First-principles data

Task: estimate the r2SCAN+rVV10 with HSE06 band edges result for F on Te's site in In2Te3 (I41md) (site 8b at 0 0.24 0.23).
Answer: transition level above valence band (+1/-1) 0.84 eV and transition level below conduction band (+1/-1) 1.08 eV

Task: estimate the r2SCAN+rVV10 with HSE06 band edges result for fluorine replacing sulfur in hafnium disulphide (R-3m, No. 166) (site 6c at 0 0 0.21).
Answer: transition level above valence band (+1/0) 1.80 eV and transition level below conduction band (+1/0) 0.02 eV

Task: estimate the HSE06 result for selenium replacing phosphorus in iridium diphosphide (P2_1/c, No. 14) (site 4e at 0.34 0.62 0.13) (remark: further charges may be stable).
Answer: transition level above valence band (+1/0) 1.14 eV and transition level below conduction band (+1/0) 0.03 eV

Q: What does HSE06 give for a platinum self-interstitial in rubidium hexachloroplatinate(IV) (Fm-3m, No. 225)?
A: The transition level above valence band (+2/+1) is 1.70 eV, the transition level below conduction band (+2/+1) is 1.45 eV, the transition level above valence band (+1/0) is 2.37 eV, the transition level below conduction band (+1/0) is 0.79 eV, the transition level above valence band (0/-1) is 2.62 eV and the transition level below conduction band (0/-1) is 0.53 eV.

Task: estimate the HSE06 result for a pair made of carbon replacing silicon and an interstitial oxygen atom in beta-trisilicon tetranitride (remark: C_Si–O_i(0) can rearrange into a lower defect; C_Si–O_i can rearrange into a lower defect).
Answer: transition level above valence band (0/-2) 2.67 eV and transition level below conduction band (0/-2) 3.10 eV

Q: What does DD-RSH-CAM give for a phosphorus-on-sulfur antisite in ZnInPS (R3m, No. 160)?
A: The transition level above valence band (0/-1) is 0.05 eV and the transition level below conduction band (0/-1) is 1.90 eV.

Q: What does r2SCAN with HSE06 band edges give for the gallium vacancy in monoclinic monocalcium gallate (site 4e at 0.3 0.1 0.89) (remark: further charges may be stable)?
A: The transition level above valence band (+3/+1) is 1.33 eV, the transition level below conduction band (+3/+1) is 3.55 eV, the transition level above valence band (+1/-1) is 1.84 eV, the transition level below conduction band (+1/-1) is 3.04 eV, the transition level above valence band (-1/-3) is 2.79 eV and the transition level below conduction band (-1/-3) is 2.09 eV.

Task: estimate the HSE06 result for zinc replacing carbon in 4H-carborundum (site 2b at 1/3 2/3 0.44) (remark: further charges may be stable).
Answer: transition level above valence band (+1/0) 1.65 eV, transition level below conduction band (+1/0) 1.49 eV, transition level above valence band (0/-1) 2.29 eV, transition level below conduction band (0/-1) 0.85 eV, transition level above valence band (-1/-2) 2.78 eV and transition level below conduction band (-1/-2) 0.36 eV

Q: What does r2SCAN with HSE06 band edges give for cobalt replacing beryllium in β-beryllia?
A: The transition level above valence band (-1/-2) is 8.07 eV, the transition level below conduction band (-1/-2) is 1.06 eV, the transition level above valence band (-2/-3) is 8.70 eV and the transition level below conduction band (-2/-3) is 0.44 eV.

Q: What does HSE06 give for indium replacing cadmium in ordered CdTe0.25Se0.75 (R3m, No. 160) (site 3a at 0 0 0)?
A: The transition level above valence band (+1/0) is 0.90 eV and the transition level below conduction band (+1/0) is 0.01 eV.

Q: What does HSE06 give for indium replacing cadmium in CdPtGeO5 (C2/c, No. 15) (remark: further charges may be stable)?
A: The transition level above valence band (+1/-1) is 1.73 eV and the transition level below conduction band (+1/-1) is 0.63 eV.

Q: What does r2SCAN give for a pair made of niobium replacing titanium and the titanium vacancy in anatase titania (I4_1/amd, No. 141) (remark: the host may rearrange around Nb_Ti–v_Ti(+1))?
A: The transition level above valence band (+1/-3) is 1.02 eV.